Task: estimate the AM05 result for Ga3PSb2 [P3m1] (remark: doubtful: it includes the strain energy of another functional's geometry).
Answer: ΔE_f -0.16 eV atom⁻¹